Simulation summary

KLaSiSe4 (P2_1)
functional: r²SCAN
r2SCAN electronic dielectric constant: 4.88

Sr4ZrO6 (R-3c)
functional: r²SCAN
r2SCAN electronic dielectric constant: 3.74

SnSeS (P2_1/c)
functional: r²SCAN
r2SCAN electronic dielectric constant: 5.84

CsScO2 (Fd-3m)
functional: r²SCAN
r2SCAN electronic dielectric constant: 3.10

AgAlGeSe4 (I-4)
functional: r²SCAN
r2SCAN electronic dielectric constant: 6.98

Bi3NbO7 (C222_1)
functional: r²SCAN
r2SCAN electronic dielectric constant: 6.34

Ag2HgGeSeS3 (Cm)
functional: r²SCAN
r2SCAN electronic dielectric constant: 8.50

CaMg2Bi2 (P-3m1)
functional: r²SCAN
r2SCAN electronic dielectric constant: 10.77

wurtzite-derived zinc silicon nitride
functional: r²SCAN
r2SCAN electronic dielectric constant: 4.78

Sn2(BF4)F3 (P2_1/c)
functional: r²SCAN
r2SCAN electronic dielectric constant: 2.71

Na2CuAlP2 (Ibam)
functional: r²SCAN
r2SCAN electronic dielectric constant: 7.71

alpha-NaFeO2-type SrHfN2 (R-3m)
functional: r²SCAN
r2SCAN electronic dielectric constant: 8.57